DFT results

| Formula | Space group | System | Functional | Remark | Result |
|---|---|---|---|---|---|
| H-terminated Ge(001)-(2×1) except at the reaction site | - | reaction SnH3* + H* → SnH2* + H2(g) (elimination from an adsorbed fragment; the group's H leaves with the other site's H) at neighbouring atoms of two dimers in one row (Ge-SnH3 and Ge-H), 2.56 nm² cell | transition-state theory on r2SCAN+rVV10 | not checked against measurements | decadic logarithm of the kinetic constant for passing over the barrier, k in s⁻¹, at 300 °C -0.6; decadic logarithm of the kinetic constant for passing over the barrier, k in s⁻¹, at 400 °C 1.6; decadic logarithm of the kinetic constant for passing over the barrier, k in s⁻¹, at 500 °C 3.3 |
| diffusion of the pair of substitutional Zr and a vacancy on Al sites in bulk CsCl-type IrAl | - | - | RPBE | not checked against measurements | migration activation energy 3.02 eV |
| amorphous InGaZnO4 with 6.9 OH per nm² | - | reaction O-H* + InEt3 → O-InEt2* + C2H6 (first ligand exchange), 1.16 nm² cell | rev-vdW-DF2//r2SCAN+rVV10 | not checked against measurements; one patch of a glass that a learned potential made | adsorption energy prior to reaction (negative values indicate binding) -1.27 eV; energy of reaction ΔE_r (reactants and products both separated) -2.21 eV; ΔE_rxn (separated reactants → separated products, best site found) -2.30 eV; ΔE_rxn from separated reactants to products still adsorbed on the surface -2.47 eV; desorption energy of the gaseous byproduct 0.26 eV |
| single Zn atom on freestanding 1H-MoTe2 monolayer with an Te divacancy formed by removing the top and bottom Te atoms of one column | - | where it lands, in a periodic sheet of 61 atoms | HSE06+rVV10 on r2SCAN+rVV10 geometries | - | HOMO level, with the atom-side vacuum level as zero -5.05 eV; E_LUMO vs. vacuum level on the side with the atom -4.08 eV |
| aqueous [VOF(OH)(H2O)3] | - | distorted octahedral, doublet | ωB97M-V/SMD//B3LYP-D4 with no outer waters | - | IAO-derived charge on the vanadium atom 1.45 e; IAO partial charge on coordinated F -0.68 e; IAO charge per coordinated H2O (avg.) 0.14 e; hydroxide ligand IAO charge -0.58 e; q_IAO(O_oxo) -0.61 e; highest IAO charge on any H atom 0.440 e |
| prereaction complex for gas-phase formation of Hf(CH3CH2O)I3 and HI from HfI4 and CH3CH2OH by protonolysis | - | singlet | r2SCAN-D4//ωB97X-D3(BJ) | not checked against measurements | ΔH(298 K) relative to separated reactants -73.5 kJ/mol |
| monoclinic HfO2 | P21/c | C on O's site next to Y on Hf's site, charge +2, spin 1/2, on the O site with 3 Hf at a mean 2.08 Å, about C1 symmetry | HSE06 | - | net unpaired spin on all carbon atoms combined 0.54 electrons; net unpaired spin on all hafnium atoms combined 0.17 electrons; net unpaired spin on all oxygen atoms combined 0.29 electrons; net unpaired spin on all yttrium atoms combined 0.00 electrons |
| the gas-phase protolysis Rh(MeCp)(chd) + CH3CH2OH → Rh(CH3CH2O)(chd) + MeCpH | - | MeCpH: 1-methylcyclopentadiene, chd: 1,3-cyclohexadiene | ωB97M-V//ωB97X-D3(BJ) | this method missed its lab check on transition metals' reaction enthalpies | H(products) − H(reactants) at 298 K 175.6 kJ/mol; Gibbs free energy change for the reaction at 100 °C and 1 bar 168.2 kJ/mol; Gibbs free energy change for the reaction at 200 °C and 1 bar 166.6 kJ/mol; Gibbs free energy change for the reaction at 300 °C and 1 bar 165.2 kJ/mol; Gibbs free energy change for the reaction at 400 °C and 1 bar 163.8 kJ/mol |
| Al(N(CH3)2)Cl adsorbed on Al-terminated D023-ZrAl3(110) | - | - | RPBE//rev-vdW-DF2 | the same calculation in rev-vdW-DF2 missed its lab check | ΔE_f (vs. Al(s), CH4(g), NH3(g), HCl(g), H2(g)) -0.06 eV |
| adsorbate-free wurtzite-structure ZnO(10-10) | - | ordered monolayer of the carboxylic acid C3H6O2 (R-COOH → RCOO* + H*, R = ethyl, H* on a surface anion), 2.98 molecules per nm², 1 per cell | rev-vdW-DF2 | this kind of calculation missed its lab check; such changes were mostly too negative | Φ_coated − Φ_uncoated (step in E_vac at zero band bending) -1.15 eV |
| Si-terminated bare CoSi2(111) surface (outermost trilayer Si-Co-Si) | - | O atom (in C4CoO4; bonded to C; O-C 1.18 Å) of reacted Co2(CO)8 (split into 2 × C4CoO4 (on Co and Si)), coverage 0.91 per nm² | RPBE ΔSCF on r2SCAN+rVV10 geometries | not checked against measurements; other products may be lower | ΔE_B(O 1s) + Φ(adsorbate-free surface), relative to the average over 6 O bonded to C in gaseous Co2(CO)8 -3.79 eV |
| amorphous oxide of In and Zn in the atomic ratio 1:5 | - | O atom (bonded to 4 Zn; 3.80 Å from the defect) at an O vacancy holding one H (charge -1; as H on metal; the missing O was bonded to 2 In and 1 Zn; nearest metals In at 1.7 Å, Zn at 1.8 Å, In at 2.6 Å, Zn at 2.8 Å and In at 3.0 Å) | LAK on r2SCAN geometries | such values missed their lab check; a learned potential made the glass; it may ionize in a larger cell; metals trap two of the electrons, and in HSE06 such forms are almost never as stable as charge +1 | ¹⁷O C_Q 0.91 MHz |